Calculated properties

With HSE06, we obtain for Tl$_2$PuGeSe$_4$ [P2/m, no. 10] a calculated bandgap energy of 0.3 eV.